DFT results

We ran rMS-RPBEl on the barium platinum silicide BaPtSi3 [I4mm, tetragonal] (-3% biaxial strain in the (001) plane) and found that its volume is 18.8 Å³/atom.